Sr2CuSb [I4/mmm] | optB88-vdW | K0: 35 GPa
NbSi4C5 [I-4m2], neutral carbon vacancy (site 2 of 3), 50-atom host supercell, chemical potentials taken from the elemental phases | HSE06 hybrid DFT (remark: doubtful: it includes the strain energy of another functional's geometry) | energy of formation: 4.32 eV
Ba2Zn4Ga3Ge [C222] | optB88-vdW | density of electronic states g(E) within roughly 0.4 eV on either side of the Fermi level: 0.443 states/eV per atom
Pd15AuIn4 [P4/mmm], neutral palladium vacancy (site 1 of 6), 40-atom host supercell, chemical potentials taken from the elemental phases | DFT (PBEsol) | energy of formation: 1.24 eV
Hf3Pd4Ge2Si2 [C2/m], neutral oxygen interstitial, 33-atom supercell | vdW-DF-C09 | density of electronic states g(E) within roughly 0.4 eV on either side of the Fermi level: 0.343 states/eV per atom
KSr2RuO5 [Immm] | MACE-MPA-0 (machine-learned potential) (remark: not the ground state) | Hill shear modulus: 34.62 GPa | E_VRH: 91.38 GPa | νH: 0.320 | isotropic aggregate VP: 5.294 km s⁻¹ | polycrystalline transverse sound velocity: 2.724 km s⁻¹ | elastic Debye temperature θD: 363.2 K
LiCl2 [P-1], magnesium substitutional on lithium, 1 of 8 replaced | r2SCAN meta-GGA (remark: doubtful: it includes the strain energy of another functional's geometry) | substitution energy: -1.09 eV
Ga8P2As5Sb [Pm] | sX-LDA | calculated widest DOS gap near the Fermi level EF: 0.530 eV | calculated E_gap (HOMO-LUMO): 0.530 eV
ThOI2 [R3m] | r2SCAN+D3(BJ) | enthalpy of formation: -2.69 eV atom⁻¹ [experiment: ThOI2 (phase not stated): formation enthalpy -228.2 kcal/mol (298 K)]
Ti4Nb3N7 [C2/m], neutral niobium vacancy (site 2 of 2), 42-atom supercell | r2SCAN meta-GGA | density of electronic states g(E) within roughly 0.4 eV on either side of the Fermi level: 0.346 states/eV per atom
Sc4In2O [I4/mmm] | WC | density of electronic states g(E) within roughly 0.2 eV on either side of the Fermi level: 0.575 states/eV per atom
La2Ru2Ga [C2/c] | r2SCAN meta-GGA | density of electronic states g(E) within roughly 0.4 eV on either side of the Fermi level: 0.564 states/eV per atom | Hill shear modulus: 26.42 GPa | E_VRH: 71.74 GPa | νH: 0.358 | isotropic aggregate VP: 3.797 km s⁻¹ | polycrystalline transverse sound velocity: 1.787 km s⁻¹